First-principles data

PtSeO4 (space group Cmcm, orthorhombic), at the lattice parameters of NiSeO4 | HSE06 hybrid DFT | calculated smallest direct gap: 1.841 eV
TiTeSe4O12 (space group P-1) | DFT (PBEsol) | volume: 15.1 Å³ per atom
Al2SbBi (space group R-3m, rhombohedral) | PET-OMat-S (machine-learned potential) | elastic constant C44: 29.87 GPa | Poisson's ratio (Hill average): 0.365 | longitudinal speed of sound in a polycrystal: 3.489 km/s | transverse speed of sound in a polycrystal: 1.608 km/s | elastic Debye temperature: 184.5 K
Sn3MoSe8 (space group P3m1, trigonal) | HSE06 hybrid DFT (remark: doubtful: it includes the strain energy of another functional's geometry) | energy of formation: -0.30 eV per atom
Ga4AlNSb4 (space group R3m, rhombohedral) | PET-OMAD-S (machine-learned potential) | volume: 24.5 Å³ per atom
BaCuSb (space group P63/mmc), +1% biaxial strain in the (10-10) plane | CHGNet 0.3.0+D3(BJ) (machine-learned potential) | energy relative to the unstrained cell: 0.676 meV/atom | mean in-plane stress, positive in tension: 0.404 GPa
Rh3Ni (space group P63/mmc) | DFT (PBEsol) (remark: doubtful) | net moment: 0.60 μB per atom
Ga2Mn2Si (space group P-3m1, trigonal), (0001) biaxial strain, ε = -2% | r2SCAN meta-GGA (remark: doubtful) | energy relative to the unstrained cell: 10.58 meV/atom | mean in-plane stress, positive in tension: -6.071 GPa